First-principles data

Formula; Space group; System; lab value; Theory; Computed band gap [eV]
silicon nitride; -; film with its surfaces parallel to the (0001) planes, roughly 7 Å in thickness, outermost N sites occupied by As; -; PBEsol; 1.18
(11-20) rhombohedral InAl4Sb5 surface; R3m; 6.7 Å thick; -; revPBE; 0.15
rhombohedral BeSiP2; R3m; -; -; HSE06@PBE; 0.94
monoclinic BaPSe3; P21/c; -; -; HSE06@PBE; 3.04
orthorhombic GaAl2P3; Imm2; -; -; GW (G₀W₀@PBE); 2.23
chalcopyrite MgSnAs2; I-42d; (110) surface, 6.5 Å film; -; HSE06@PBE; 1.04
trigonal Te; P3121; (0001) surface, 9.9 Å film; bulk Te (hexagonal, P3121): band gap 0.34 eV; HSEsol; 0.00
Ta; Im-3m; (110) surface, 4.7 Å film; bulk Ta (Im-3m): band gap 0 eV (a metal, no gap); PBEsol; 0.00